Simulation summary

[r²SCAN] CaNiAgGe (space group P4/nmm): reflectance (λ = 450 nm) = 46 %, reflectance (λ = 550 nm) = 55 %, reflectance (λ = 633 nm) = 59 %, reflectance (λ = 650 nm) = 59 %
[r²SCAN] La₅Pd₂Ge₅ (space group C2/m, monoclinic): reflectance (λ = 450 nm) = 47 %, reflectance (λ = 550 nm) = 45 %, reflectance (λ = 633 nm) = 46 %, reflectance (λ = 650 nm) = 47 %
[r²SCAN] La₁₂Ni₆Ge (space group Im3̄, cubic): reflectance (λ = 450 nm) = 52 %, reflectance (λ = 550 nm) = 55 %, reflectance (λ = 633 nm) = 57 %, reflectance (λ = 650 nm) = 58 %
[r²SCAN] Sr₂Cu₂SbAs (space group P6̄m2, hexagonal): reflectance (λ = 450 nm) = 48 %, reflectance (λ = 550 nm) = 51 %, reflectance (λ = 633 nm) = 47 %, reflectance (λ = 650 nm) = 46 %
[r²SCAN] Nb₅Ru₆Sb (space group Immm, orthorhombic): reflectance (λ = 450 nm) = 59 %, reflectance (λ = 550 nm) = 59 %, reflectance (λ = 633 nm) = 59 %, reflectance (λ = 650 nm) = 59 %
[r²SCAN] CaCu5-type YCu₅: reflectance (λ = 450 nm) = 51 %, reflectance (λ = 550 nm) = 62 %, reflectance (λ = 633 nm) = 67 %, reflectance (λ = 650 nm) = 69 %
[r²SCAN] YbIrGe (space group Pnma, orthorhombic): reflectance (λ = 450 nm) = 42 %, reflectance (λ = 550 nm) = 43 %, reflectance (λ = 633 nm) = 48 %, reflectance (λ = 650 nm) = 48 %
[r²SCAN] Ag₃SiS₄ (space group I4̄2m, tetragonal): reflectance (λ = 450 nm) = 16 %, reflectance (λ = 550 nm) = 12 %, reflectance (λ = 633 nm) = 8 %, reflectance (λ = 650 nm) = 8 %
[r²SCAN] CaPt3Ga4 (space group P4/mmm): reflectance (λ = 450 nm) = 48 %, reflectance (λ = 550 nm) = 66 %, reflectance (λ = 633 nm) = 75 %, reflectance (λ = 650 nm) = 77 %
[r²SCAN] V₅Ni₄P₄ (space group I4/m, tetragonal): reflectance (λ = 450 nm) = 49 %, reflectance (λ = 550 nm) = 51 %, reflectance (λ = 633 nm) = 54 %, reflectance (λ = 650 nm) = 55 %
[r²SCAN] Li₂SbSe₃ (space group C2/m, monoclinic): reflectance (λ = 450 nm) = 32 %, reflectance (λ = 550 nm) = 23 %, reflectance (λ = 633 nm) = 27 %, reflectance (λ = 650 nm) = 28 %
[r²SCAN] TiRuSi (space group Ima2): reflectance (λ = 450 nm) = 56 %, reflectance (λ = 550 nm) = 56 %, reflectance (λ = 633 nm) = 56 %, reflectance (λ = 650 nm) = 56 %
[r²SCAN] Sc₃Zn₂Si₃ (space group Cmcm, orthorhombic): reflectance (λ = 450 nm) = 49 %, reflectance (λ = 550 nm) = 52 %, reflectance (λ = 633 nm) = 48 %, reflectance (λ = 650 nm) = 47 %
[r²SCAN] Zr₅Rh (space group P4/mmm, tetragonal): reflectance (λ = 450 nm) = 53 %, reflectance (λ = 550 nm) = 60 %, reflectance (λ = 633 nm) = 59 %, reflectance (λ = 650 nm) = 59 %
[r²SCAN] Sc₂Ru₃Sn (space group P3̄m1, trigonal): reflectance (λ = 450 nm) = 43 %, reflectance (λ = 550 nm) = 47 %, reflectance (λ = 633 nm) = 44 %, reflectance (λ = 650 nm) = 42 %
[r²SCAN] Y2CrZnC (space group P4/mmm): reflectance (λ = 450 nm) = 48 %, reflectance (λ = 550 nm) = 47 %, reflectance (λ = 633 nm) = 45 %, reflectance (λ = 650 nm) = 45 %